| Compound | Symmetry | Functional | E<sub>f</sub> [eV per atom] |
|---|---|---|---|
| Nb<sub>3</sub>WPt<sub>8</sub> | Immm, orthorhombic | r2SCAN | -0.62 |